Simulation summary

HfO2 (hafnium dioxide) [Pca21, no. 29], substitutional N impurity at the O site (N_O), 3-coordinate O site, mean O–Hf bond length 2.10 Å, spin-only moments 0 μB (charge +1) and 1 μB (charge 0) by DD-r²SCAN (remark: a lower electronic state was found; the carrier changes its orbital on the way; one vibration describes it poorly; such barriers missed their lab check, and real ones can be far lower) → classical barrier for hole capture at charge state 0 (configuration-coordinate diagram) 0.02 eV
scission of the Ge–O linkage in Ge(GeH3)3–OGeH3 (cluster representing the native oxide on Ge) by H3PO4 in water, 3 added explicit waters, c(etchant) = 1 mol/L, along the associative path by PBE0-D3(BJ)/SMD//B3LYP-D4 (remark: this method missed its lab check) → Gibbs free energy barrier at 25 °C (largest rise from the reactants or any preceding minimum) 59.1 kJ mol⁻¹, lg(k/s⁻¹) per bond from Eyring theory at 25 °C and c(etchant) = 1 mol/L 2.4
Al(CH3)Br* → AlBr* + CH3* on D0₂₃ ZrAl3(110) (Al-terminated) by harmonic transition-state theory on RPBE//rev-vdW-DF2 → log10 of the forward rate constant in s⁻¹ at 200 °C 7.6, log10 of the forward rate constant in s⁻¹ at 300 °C 8.4, log10 of the forward rate constant in s⁻¹ at 400 °C 9.0, log10 of the reverse rate coefficient in s⁻¹ per surface site at 300 °C, for unit coverages of the reacting species 11.0
reaction AlH3(N(CH3)3)* → AlH2(N(CH3)3)* + H* on Al-terminated RuAl(100) precovered with 2.5 Me-amd per nm², 1.61 nm² cell, Me-amd: N,N'-dimethylacetamidinate by harmonic transition-state theory on rev-vdW-DF2 (remark: this method missed its lab check on clean surfaces' barriers; any barrier to entering the layer is left out; may be too fast, as any rise to the separated fragments isn't counted) → log10 of the reactive sticking probability at 300 °C, assuming no blocking by the layer 0.0
AlN (aluminum nitride), Sc–Ge complex (Sc_Al–Ge_Al), charge 0, spin 1/2, about C1 symmetry, nucleus: Al with 4 N at 1.88 to 1.89 Å, 3.17 Å from the atom with the most spin by r²SCAN on HSE06 geometries (remark: this charge is never the stable one; the isotropic part lacks core polarization) → isotropic hyperfine parameter a for ²⁷Al 32.8 MHz, ²⁷Al anisotropic hyperfine constant b (A∥ = a + 2b) 2.10 MHz
Cr at the Σ5 (001) twist grain boundary in bcc Mo, one segregated atom for every 0.99 nm² of boundary by RPBE (remark: only its sign in r2SCAN was checked against measurements) → Rice-Wang ΔW_sep per solute, most favorable free-surface site on either side of the fracture (< 0 embrittling) 0.54 eV
monoclinic zirconium oxide, C–Al complex (C_O–Al_Zr), charge 0, spin 1/2, on the O site with 3 Zr at a mean 2.09 Å, about C1 symmetry, nucleus: Zr with 7 O at 2.03 to 2.34 Å, 3.31 Å from the atom with the most spin by PBEsol on HSE06 geometries (remark: this charge is never the stable one; the isotropic part is numerically unsure by about 3 MHz; the isotropic part lacks core polarization) → isotropic hyperfine parameter a for zirconium-91 -8.64 MHz
GaAs (gallium(III) arsenide), substitutional Ni impurity at the Ga site (Ni_Ga), minimum-energy configuration at every charge state by HSE → ΔEf (q = -1, EF = E_VBM) at a hydrostatic volume change ΔV/V0 = -1.5% -27 meV, ΔEf (q = -1, EF = E_VBM) at a hydrostatic volume change ΔV/V0 = +1.5% 24 meV, E_f(ε) − E_f(0) for charge state q = -1 with EF at the VBM, biaxial strain ε = -2% in the (001) plane, most favorable orientation -165 meV, E_f(ε) − E_f(0) for charge state q = -1 with EF at the VBM, biaxial strain ε = +2% in the (001) plane, most favorable orientation -148 meV, change in defect formation energy at -1% strain under uniaxial stress along [110] for charge state -1, most favorable orientation, Fermi level at the VBM -85 meV, change in defect formation energy at +1% strain under uniaxial stress along [110] for charge state -1, most favorable orientation, Fermi level at the VBM -58 meV